bare GaAs(110), Cl atom (bonded to Zr; one of 2 alike) of intact adsorbed ZrCl4, coverage 0.74 per nm²; PBEsol ΔSCF on r2SCAN+rVV10 geometries (remark: its lab check passed, but had no case like this); Cl 2p3/2 binding energy (referenced to the vacuum level of the adsorbate-free surface, calibrated to one measured line): 203.70 eV
hydroxylated wurtzite ZnO(0001), with 5.6 bridging OH per nm², Cl atom (in Cl4Ta; bonded to Ta; Cl-Ta 2.42 Å) of reacted TaCl5 (split into Cl4Ta (on O and Zn) and Cl (on Zn)), coverage 0.92 per nm²; PBEsol ΔSCF on r2SCAN+rVV10 geometries (remark: its lab check passed, but had no case like this; the slab has an unscreened polarization field; the slab's own field lowers the top's lines by roughly 0.2 eV against the substrate's; other products may be lower); Cl 2p3/2 binding energy (referenced to the vacuum level of the adsorbate-free surface, calibrated to one measured line): 201.29 eV
bare (010) face of beta-Ga2O3, Cl atom (in Cl2HSi; bonded to Si, and to Ga of the surface) of reacted SiHCl3 (split into Cl2HSi (on Ga and O) and Cl (on Ga)), surface concentration Γ = 0.73 nm⁻²; r2SCAN ΔSCF on r2SCAN+rVV10 geometries (remark: its lab check passed, but had no case like this; the surface is metastable, as it has a lower form; other products may be lower); Cl 2p3/2 binding energy (referenced to the vacuum level of the adsorbate-free surface, calibrated to one measured line): 206.65 eV
dimerized (100) surface of Si0.5Ge0.5 with (2×1) periodicity and one hydrogen atom adsorbed on each dimer atom, Cl atom (in BCl2; bonded to B; one of 2 alike) of the adsorbed product of the step Si-H* + BCl3 → Si-BCl2* + HCl, surface concentration Γ = 0.82 nm⁻²; HSE06 ΔSCF on r2SCAN+rVV10 geometries (remark: its lab check passed, but had no case like this; one random arrangement of the alloy; the product may have lower forms); Cl 2p3/2 binding energy (referenced to the vacuum level of the adsorbate-free surface, calibrated to one measured line): 204.64 eV
OH/H-terminated AlN(10-10) (one OH on each top-layer Al, one H on each top-layer N), Cl atom (bonded to Si; accepting an H bond from N; one of 2 alike) of intact adsorbed SiH2Cl2, surface concentration Γ = 1.08 nm⁻²; HSE06 ΔSCF on r2SCAN+rVV10 geometries (remark: its lab check passed, but had no case like this; the surface is metastable, as it has a lower form); Cl 2p3/2 binding energy (referenced to the vacuum level of the adsorbate-free surface, calibrated to one measured line): 203.12 eV
clean α-Al2O3(0001) surface, Cl atom (in Cl2OW; bonded to W) of reacted WOCl4 (split into Cl2OW (on Al and O) and 2 × Cl (on Al)), surface concentration Γ = 0.73 nm⁻²; r2SCAN ΔSCF on r2SCAN+rVV10 geometries (remark: its lab check passed, but had no case like this; other products may be lower; less sure, as electrons probably drifted into a level that the hole pulls down); Cl 2p3/2 binding energy (referenced to the vacuum level of the adsorbate-free surface, calibrated to one measured line): 204.35 eV
OH-terminated amorphous HfO2 (6.7 OH nm⁻²), Cl atom (bonded to Hf of the surface) of reacted GeCl4 (split into Cl3Ge (on O) and Cl (on Hf)), surface concentration Γ = 0.84 nm⁻²; PBEsol ΔSCF on r2SCAN+rVV10 geometries (remark: its lab check passed, but had no case like this; one small patch, and a learned potential made the glass; other products may be lower); Cl 2p3/2 binding energy (referenced to the vacuum level of the adsorbate-free surface, calibrated to one measured line): 202.79 eV
OH-terminated amorphous Ta2O5 (4.7 OH nm⁻²), Cl atom (in AlCl2; bonded to Al; accepting an H bond from O) of the adsorbed product of the step O-H* + AlCl3 → O-AlCl2* + HCl, surface concentration Γ = 0.79 nm⁻²; HSE06 ΔSCF on r2SCAN+rVV10 geometries (remark: its lab check passed, but had no case like this; one small patch, and a learned potential made the glass; the surface is metastable, as it has a lower form; the product may have lower forms); Cl 2p3/2 binding energy (referenced to the vacuum level of the adsorbate-free surface, calibrated to one measured line): 203.15 eV
bare (0001) face of beta-Si3N4, Cl atom (bonded to Ta; Cl-Ta 2.30 Å) of intact adsorbed TaCl5, surface concentration Γ = 0.67 nm⁻²; r2SCAN ΔSCF on r2SCAN+rVV10 geometries (remark: its lab check passed, but had no case like this; the surface is metastable, as it has a lower form; partly dissociated, with a bond stretched by over 18%; less sure, as electrons probably drifted into a level that the hole pulls down); Cl 2p3/2 binding energy (referenced to the vacuum level of the adsorbate-free surface, calibrated to one measured line): 205.05 eV
Cu(111) (clean surface), Cl atom (bonded to Al, and to Cu of the surface; Cl-Al 2.20 Å, Cl-surface Cu 2.60 Å) of intact adsorbed Al2Cl6, surface concentration Γ = 1.14 nm⁻²; RPBE ΔSCF on r2SCAN+rVV10 geometries (remark: its lab check passed, but had no case like this; partly dissociated, with a bond stretched by over 18%; at best metastable, as a reacted form is lower); EB(Cl 2p3/2) (EF = 0, calibrated to one experimental line): 198.56 eV
Cl/Si(100)-(2×1) (1 ML, one Cl per dimer atom), Cl atom (in AlCl2; bonded to Al; one of 2 alike) of reacted AlMeCl2 (split into AlCl3 (with Cl from the slab, with no bond to the surface) and CH3 (on Si)), surface concentration Γ = 0.85 nm⁻²; HSE06 ΔSCF on r2SCAN+rVV10 geometries (remark: its lab check passed, but had no case like this; other products may be lower); Cl 2p3/2 binding energy (referenced to the vacuum level of the adsorbate-free surface, calibrated to one measured line): 204.96 eV
(2×1)-reconstructed Ge(100) surface with one Ge–SH and one Ge–H per dimer, all Ge–SH on the same side of the row, Cl atom (in Cl3Hf; bonded to Hf; Cl-Hf 2.30 Å) of the adsorbed product of the step S-H* + HfCl4 → S-HfCl3* + HCl, surface concentration Γ = 0.78 nm⁻²; PBEsol ΔSCF on r2SCAN+rVV10 geometries (remark: its lab check passed, but had no case like this; the product may have lower forms); Cl 2p3/2 binding energy (referenced to the vacuum level of the adsorbate-free surface, calibrated to one measured line): 204.32 eV